First-principles data

Formula & System & Functional & Remark & Result \\
\hline
clean Al(111) surface after uptake of 10.9 I atoms/nm² & reaction HI(g) → I(surface) + 1/2 H2(g), A = 0.83 nm² per surface cell & RPBE//r2SCAN+rVV10 & r2SCAN+rVV10 missed its lab check; a rebuilt layer, which a real surface needn't reach & mean reaction energy between zero coverage and this coverage -0.66 eV \\
dissociation RuO(Me-amd)* → RuO* + Me-amd* on the Ru(10-11) surface & Me-amd: N,N'-dimethylacetamidinate & harmonic transition-state theory on RPBE//rev-vdW-DF2 & - & log10 of the forward rate constant in s⁻¹ at 200 °C 13.0; log10 of the forward rate constant in s⁻¹ at 300 °C 13.1; log10 of the forward rate constant in s⁻¹ at 400 °C 13.1; log10 of the backward rate constant in site⁻¹ s⁻¹ at 300 °C and unit coverages 10.9 \\
the gas-phase dissociative ionization e⁻ + TeMe(CF3) → Te(CF3) + CH3⁺ + 2 e⁻ & - & B2GP-PLYP-D3(BJ)//ωB97X-D3(BJ) & not checked against measurements & thermochemical threshold at 0 K 12.05 eV \\
wurtzite AlN with Y on 16.7% of the cation sites & (0001) film at +2% biaxial strain, one quasi-random Al40Y8N48 cell & r²SCAN & not checked against measurements & a 3.293 Å; unit-cell dimension along the c axis 5.001 Å \\
individual ruthenium atom adsorbed on the (100) surface of copper under an equibiaxial compressive strain of 3% & - & transition-state theory on r2SCAN+rVV10 & not checked against measurements & hopping rate per path in the easiest direction at 25 °C 26 s⁻¹; hopping rate per path in the easiest direction at 100 °C 4500 s⁻¹; hopping rate per path in the easiest direction at 250 °C 1.6e+06 s⁻¹; hopping rate per path in the easiest direction at 400 °C 4.3e+07 s⁻¹ \\
TiCl2 adsorbed on Si-terminated TiSi(210) (axes b < c < a) & - & r2SCAN+rVV10//rev-vdW-DF2 & the same calculation in rev-vdW-DF2 missed its lab check & energy of formation from Ti(s), HCl(g) and H2(g) -4.18 eV \\
amorphous 3:2:1 indium-gallium-zinc oxide & Ga atom (neighbours O at 1.83, 1.85, 1.86 and 1.92 Å; nearest metal Zn at 2.79 Å; 2.92 Å from the defect) at interstitial H (charge +1; as a hydroxyl; nearest metals In at 2.5 Å, In at 2.7 Å, In at 2.7 Å, In at 2.9 Å and Ga at 2.9 Å) & r²SCAN & such values missed their lab check; a learned potential made the glass; the sign means little, as η is near 1 & NQCC C_Q for Ga-71 -15.9 MHz; quadrupole asymmetry parameter η 0.94 \\
β-Si3N4 & N_{Si} defect, M_tot = 0 μ_B at q = -3, M_tot = 1 μ_B at q = -4, metastable state at q = -3 & HISS & a lower electronic state was found; one charge is never the lowest (negative U); the same atoms are lower as another defect; an unsure charge correction; such values missed their lab check & vertical optical ionization energy, electron to the conduction band, initial charge state -4 3.54 eV; vertical emission energy for radiative capture of a hole by the defect in charge state -4 3.08 eV \\
gaseous Sn(nBu)Cl & name: butylchlorotin & ωB97M-V//ωB97X-D3(BJ) & not checked against measurements & adiabatic electron affinity EA_ad 1.20 eV \\
methyl-terminated OSG (SiCOH) with Me/Si ≈ 0.67 (Si27C18O45H54 cell) & reaction Si-O + H2O → Si-OH + H-O of one molecule with one Si-O bond, one 1.61 Å bond screened for a low transition-state energy, first shell of attacked Si: 4 O, of leaving O: 2 Si at 133° from the bond, before the molecule is introduced & r2SCAN+rVV10 & the glass is a bond-switching model & attacked-Si Bader charge 3.27 e; Bader charge of the leaving oxygen -1.63 e \\
interstitial oxygen in amorphous In2O3 & at a site where it rests at charge 0 as a peroxide ion, with O bonded to In at 2.24 Å, In at 2.37 Å, In at 2.47 Å, and O bonded to In at 2.28 Å, In at 2.29 Å, In at 2.31 Å, Fermi level at the conduction band minimum, against ½O2 & HSE06 & a learned potential made the glass; not checked against measurements, and a related check on crystals missed; one site in one model & energy of formation for charge state 0 0.61 eV; energy of formation for charge state -2 -0.21 eV \\
clean, 2×1-reconstructed (001) face of silicon & band of the wag of SiH2 bonded to Si (mixed with the wag of H bonded to two Si; one mode per cell) at the reacting site after the step Si2H6(g) → Si2H5* + H* (at the two atoms of one dimer (bare Si and bare Ge)), A_cell = 2.4 nm² & r2SCAN+rVV10 & not checked against measurements; this method's intensities are noisy on Si and Ge, and weak ones by twofold or more; the product may have lower forms & IIR per cell (E ⊥ surface) 26 km/mol \\
amorphous InGaZnO4 with a low mass density of 5.24 g cm⁻³ & O atom (neighbours Zn at 1.94 Å (which has 4 O), In at 2.09 Å (5 O), Zn at 2.10 Å (4 O), In at 2.23 Å (5 O); 2.66 Å from the defect) at interstitial H (charge 0; as H on metal; nearest metals Zn at 1.8 Å, Ga at 3.1 Å, Zn at 3.2 Å, In at 3.2 Å and In at 3.3 Å) & HSE06 on r2SCAN geometries & a learned potential made the glass; this form is never the stable one in HSE06 & isotropic component of the ¹⁷O hyperfine tensor -17.1 MHz; oxygen-17 principal hyperfine parameter A of smallest magnitude -8.3 MHz; ¹⁷O hyperfine principal value (intermediate in magnitude) -8.6 MHz; oxygen-17 principal hyperfine parameter A of largest magnitude -34.4 MHz \\
gaseous SnF(OH) & name: fluoro(hydroxo)tin & ωB97M-V//ωB97X-D3(BJ) & - & Sn 5p character of the excess-electron orbital in the relaxed anion 88 %; O 2p character of the excess-electron orbital in the relaxed anion 6 %; RMS radius of the excess-electron orbital in the relaxed anion 2.2 Å \\
C in place of N at the 180° domain wall on (21-30) in wurtzite AlN & an IDB* with a kink every 2½ cells, whose step moves those kinks, charge -1, one defect per 123 Å² of wall & r2SCAN on r2SCAN+rVV10 geometries & not checked against measurements; uncorrected for its images' field, which can attract the wall & barrier to the wall stepping through the defect in the more favourable direction 1.104 eV; migration barrier for the domain-wall step through the defect, harder direction 1.105 eV; overall DW propagation barrier across the defect site (easier direction) 1.538 eV; overall energy barrier for the domain wall to pass the defect, harder direction 1.553 eV \\
gas-phase oxidative addition Ru(PhEt) + H2O → RuH(PhEt)(OH) & PhEt: ethylbenzene & transition-state theory with Eckart tunneling on ωB97M-V//ωB97X-D3(BJ) (ωB97X-V for some structures) & this method missed its lab check on rates; needs a change of spin, so may be far slower; may be far slower at low pressure & log10(k∞/cm³ molecule⁻¹ s⁻¹) at 100 °C on the singlet surface -18.2; log10(k∞/cm³ molecule⁻¹ s⁻¹) at 200 °C on the singlet surface -17.3; log10(k∞/cm³ molecule⁻¹ s⁻¹) at 300 °C on the singlet surface -16.7; log10(k∞/cm³ molecule⁻¹ s⁻¹) at 400 °C on the singlet surface -16.3 \\